r2SCAN run on SrScMg2In4 in R-3m finished: permittivity at 633 nm (ε1) = -0.42, permittivity at 633 nm (ε2) = 24
r2SCAN run on Ca₃Cu₂Si₃ in Cmcm finished: permittivity at 633 nm (ε1) = 4.0, permittivity at 633 nm (ε2) = 17
r2SCAN run on Ba₂ZnSi₃ in Fmmm finished: permittivity at 633 nm (ε1) = 10, permittivity at 633 nm (ε2) = 7.2
r2SCAN run on BaSrMgGa in F4̄3m finished: permittivity at 633 nm (ε1) = -5.9, permittivity at 633 nm (ε2) = 19
r2SCAN run on W₄Al₁₁ in P1̄ finished: permittivity at 633 nm (ε1) = 13, permittivity at 633 nm (ε2) = 19
r2SCAN run on CaRuAsF in P4/nmm finished: permittivity at 633 nm (ε1) = 16, permittivity at 633 nm (ε2) = 12
r2SCAN+rVV10 run on Tl3BiTe in P21/m finished: permittivity at 633 nm (ε1) = 11, permittivity at 633 nm (ε2) = 26
r2SCAN run on ordered Nb₂In₀.₅Ga₀.₅B in P6̄m2 finished: permittivity at 633 nm (ε1) = 8.1, permittivity at 633 nm (ε2) = 16
r2SCAN run on DyNiGa in Pnma finished: permittivity at 633 nm (ε1) = -1.9, permittivity at 633 nm (ε2) = 19
r2SCAN run on Sr₅Pt₂Ga₅ in C2/m finished: permittivity at 633 nm (ε1) = -6.7, permittivity at 633 nm (ε2) = 9.5
r2SCAN run on LaZr₂Pt₂ in I4/mmm finished: permittivity at 633 nm (ε1) = 0.90, permittivity at 633 nm (ε2) = 21
r2SCAN run on Zr₆In₅Al in Immm finished: permittivity at 633 nm (ε1) = 2.6, permittivity at 633 nm (ε2) = 17
r2SCAN run on CaMg₂Ag in Cmcm finished: permittivity at 633 nm (ε1) = -11, permittivity at 633 nm (ε2) = 11
r2SCAN run on LaAgIn₆ in P4/mmm finished: permittivity at 633 nm (ε1) = -4.6, permittivity at 633 nm (ε2) = 29
r2SCAN run on YCu₈Ga₄ in I4/mmm finished: permittivity at 633 nm (ε1) = -11, permittivity at 633 nm (ε2) = 16
r2SCAN run on Hf₄Pd₂In₅ in P2/m finished: permittivity at 633 nm (ε1) = 0.15, permittivity at 633 nm (ε2) = 23
r2SCAN run on Zr6ZnSn in Pm-3 finished: permittivity at 633 nm (ε1) = -10, permittivity at 633 nm (ε2) = 24
r2SCAN run on Au2InGa2 in P21/m finished: permittivity at 633 nm (ε1) = -19, permittivity at 633 nm (ε2) = 27
r2SCAN run on La₃Cu₂ in P4/mbm finished: permittivity at 633 nm (ε1) = -12, permittivity at 633 nm (ε2) = 14
r2SCAN+rVV10 run on CsTlPbBi2 in I-4m2 finished: permittivity at 633 nm (ε1) = 12, permittivity at 633 nm (ε2) = 16
r2SCAN run on CaNi₂In₅ in Immm finished: permittivity at 633 nm (ε1) = -5.3, permittivity at 633 nm (ε2) = 19
r2SCAN run on La₄Rh₇Bi₆ in Im3̄m finished: permittivity at 633 nm (ε1) = 2.0, permittivity at 633 nm (ε2) = 15
r2SCAN run on Sc₂TaRu₅Si₂ in P4/mbm finished: permittivity at 633 nm (ε1) = 20, permittivity at 633 nm (ε2) = 18
r2SCAN run on ordered Mg₀.₇₅Zn₀.₂₅Cu₂ in R3m finished: permittivity at 633 nm (ε1) = -14, permittivity at 633 nm (ε2) = 10